Simulation summary

the reaction CHCO* → CH* + CO* on W(110) / RPBE//rev-vdW-DF2 (remark: not checked against measurements) / ΔE_rxn (species adsorbed separately) -0.38 eV
I loss from SiCl₂I* to give SiCl₂* and I* on the Si-terminated (10-11) facet of hexagonal-phase MoSi₂ / r2SCAN+rVV10//rev-vdW-DF2 (remark: the same calculation in rev-vdW-DF2 missed its lab check; the surface itself rearranges) / forward activation barrier from the adsorbed reactant 0.13 eV
HfSiO₄ (hafnium(IV) silicate) (space group I4₁/amd, #141), Si-on-Hf antisite, charge +1, spin 1/2, about C1 symmetry, nucleus: O with 2 Si at 1.69 to 1.79 Å and 1 Hf at 2.52 Å, 2.64 Å from the atom with the most spin / HSE06 (remark: a lower, rearranged state exists) / isotropic part of the ¹⁷O hyperfine tensor -8.67 MHz / uniaxial hyperfine constant b of the oxygen-17 nucleus (A∥ = a + 2b) -4.64 MHz / e²qQ/h for ¹⁷O -6.38 MHz / electric field gradient asymmetry parameter 0.86 / net unpaired spin inside the atomic Voronoi polyhedron 0.024 electrons / l = 0 projected spin population in the atom's PAW sphere 0.001 electrons
Ru(0001) surface covered by a quarter monolayer of oxygen on hcp sites in a (2×2) pattern, reaction SiMe3(NMe2) → SiMe3* + NMe2* (SiMe3(NMe2) = (dimethylamino)trimethylsilane), simulation cell cross-section 1.01 nm² / r2SCAN+rVV10 (remark: this method missed its lab check on barriers; a higher saddle may lie on the way) / transition-state energy relative to the adsorbed state 0.59 eV / ΔE‡ relative to the separated reactants -0.62 eV